hydroxylated (-111) surface of monoclinic ZrO2 with 4.5 bridging OH groups per nm², surface Zr atom (bonded to 6 O, and to Cl of the adsorbate; 1.6 Å below the adsorbate-free surface's top heavy atom) beside the adsorbed product of the step O-H* + SiH2Cl2 → O-SiH2Cl* + HCl, coverage 0.75 per nm²
functional: r2SCAN ΔSCF on r2SCAN+rVV10 geometries
remark: its lab check passed, but had no case like this; its calibration, in a metal, may not carry over; the product may have lower forms; less sure for a transition metal in a compound
Zr 3d5/2 core ionization energy (relative to the vacuum level of the surface with no adsorbate, calibrated using one experimental peak): 186.11 eV